Simulation summary

atomic N adsorbed on GaN(0001), with three Cl for every four top Ga atoms, coverage 0.95 per nm², reacted: NCl (with Cl from the surface, on Ga) by rev-vdW-DF2//r²SCAN+rVV10 (remark: not checked against measurements; the slab has an unscreened polarization field; other products may be lower) => reactive adsorption energy from the gas (negative if exothermic) -2.16 eV